r2SCAN+rVV10 predicts that InAsSe [P-1, no. 2] has a formation energy of -0.42 eV/atom.

r2SCAN+rVV10 predicts that Rb<sub>3</sub>BiO<sub>3</sub> [P2<sub>1</sub>3, no. 198] has a calculated band gap of 3.64 eV.